| crystal | symmetry | functional | result |
|---|---|---|---|
| Ti6Pb2O | P-3m1 | r2SCAN | E_form -0.76 eV per atom |
| Mn3Ta2Si | P63/mmc, no. 194 | r2SCAN | maximum local magnetic moment 2.00 μ_B; net magnetization 0.00 T; magnitude of the spin polarization at the Fermi level 0.00 %; energy of the lowest non-ferromagnetic order relative to the ferromagnetic state -19 meV per magnetic atom |